## HfS2 on WSeS
r2SCAN+rVV10 with HSE06 band edges results
remark: this method failed a lab check: barrier for holes
VBO (WSeS − HfS₂): 0.966 eV

## Sr-terminated SrZrO₃(101) with a Zr(0001) overlayer
r2SCAN+rVV10 with HSE06 band edges results
n-type Schottky barrier height: 0.824 eV

## Pnma SrHfO3(010) on Fd-3m ZnAl2O4(100), fit 2
r2SCAN+rVV10 results
closest atomic contact across the interface: 1.80 Å
interface dipole potential step ΔV: -0.986 eV

## α-Al(100)/rock-salt MgO(100) interface
r2SCAN+rVV10 results
remark: this method failed a lab check: work of separation
separation work: 0.549 J/m^2

## Fd-3m MgCu2(110) on Pnma SrGd2O4(001)
r2SCAN+rVV10 with HSE06 band edges results
remark: this method failed a lab check: a barrier's change between two metals on one substrate; 4f levels left out
n-type Schottky barrier height: 1.84 eV
p-type Schottky barrier height: 3.25 eV

## orthorhombic SrSnO₃(010)/double perovskite Ca₃WO₆(001) stack
r2SCAN+rVV10 with HSE06 band edges results
VBO (SrSnO₃ − Ca₃WO₆): 0.137 eV
CBO (SrSnO₃ − Ca₃WO₆): -0.909 eV

## tetragonal Hf₂Si(101)/orthorhombic ZnSiN₂(010) interface
r2SCAN+rVV10 results
closest atomic contact across the interface: 2.08 Å
interface dipole potential step ΔV: -1.23 eV

## CuBaSi₂BS₇ (space group P3₁, #144), (101̄1)-oriented surface
r2SCAN meta-GGA results
remark: may be polar
surface energy per unit area: 0.4 J/m^2

## cubic MgS(100)/C-type Ho₂O₃(100) stack
r2SCAN+rVV10 with HSE06 band edges results
remark: 4f levels left out
VBO (MgS − Ho₂O₃): 0.979 eV
CBO (MgS − Ho₂O₃): -0.723 eV

## Mo on GaAs(001)
r2SCAN meta-GGA results
γ_int: 1.47 J/m^2

## cubic ZnSe(111)A/4H-CdBr₂(0001) [4H polytype] interface
r2SCAN+rVV10 results
separation work: 0.280 J/m^2
closest atomic contact across the interface: 3.13 Å
interface dipole potential step ΔV: 0.465 eV

## Fm-3m Au(110) on Imma NiFe2O4(100) [spinel (110)]
r2SCAN+rVV10 results
remark: this method failed a lab check: work of separation
separation work: 1.13 J/m^2